Calculations on WAlS4 (C2/m) with hybrid DFT (HSE06) yield a computed band gap of 0.55 eV. With BLYP, we obtain for WC-type hafnium monosulfide (under biaxial strain of +2.4% in the (11-20) plane) a computed band gap of 0.00 eV. Calculations on Sc4Nb4Sn3Ge (I4mm) with hybrid DFT (HSE06) yield a computed band gap of 0.00 eV. With BEEF-vdW, we obtain for CsLaTe2O8 (P-3m1) a computed band gap of 2.80 eV. Calculations on HfNbN2 (P-6m2) (3:3 superlattice) with hybrid DFT (HSE06) yield a computed band gap of 0.00 eV. Calculations on tin ditelluride (Fdd2) with SCAN yield a computed band gap of 1.13 eV. Calculations on Ga4AlP2Sb3 (R3m) with r²SCAN+rVV10 yield a computed band gap of 0.00 eV. With DFT-PBEsol, we obtain for Li12BiSb3 (Pm-3m) a computed band gap of 0.45 eV. Calculations on Mg2CdSe2Te (Cmc21) with r²SCAN-L yield a computed band gap of 2.28 eV. With hybrid DFT (HSE06), we obtain for ZrRh2Au (P4/mmm) (cell parameters taken from ZrRh2Cu) a computed band gap of 0.00 eV. Calculations on Pd2Cl5F3 (Cm) (-2.4% biaxial strain in the (001) plane) with hybrid DFT (HSE06) yield a computed band gap of 1.25 eV. Calculations on NaCl2 (I4/mmm) with DFT (r2SCAN) yield a computed band gap of 2.95 eV. Calculations on PbGe2Si5 (R3m) with optPBE-vdW yield a computed band gap of 0.00 eV. With HISS, we obtain for BiSb3S6 (Cm) (0.5 GPa) a computed band gap of 1.20 eV. Calculations on PdCuSbO (P4/nmm) with hybrid DFT (HSE06) yield a computed band gap of 0.00 eV. With HSEsol+SOC, we obtain for Cu4SnPbTe6 (Cm) a computed band gap of 0.00 eV. Calculations on Ge3As4 (P-43m) with mBEEF yield a computed band gap of 0.49 eV. With hybrid DFT (HSE06), we obtain for InAl3Ga3P4Sb3 (Cm) (+3% biaxial strain in the (001) plane) a computed band gap of 0.91 eV. With hybrid DFT (HSE06), we obtain for CdHgZn4S4Se2 (Cm) a computed band gap of 1.85 eV. Calculations on ScCuSTe (C2/m) with DFT-PBEsol yield a computed band gap of 0.00 eV. Calculations on Hf2SSe2Te (Pm) with HSE06+D3(BJ) yield a computed band gap of 0.21 eV. Calculations on Sc2Pt4ZnCd (Cmmm) with hybrid DFT (HSE06) yield a computed band gap of 0.00 eV. With hybrid DFT (HSE06), we obtain for SrPt2ZnCd (I-4m2) (cell parameters taken from SrPt2ZnIn) a computed band gap of 0.00 eV. With DFT (LDA), we obtain for HfC2 (P6/mmm) a computed band gap of 0.00 eV.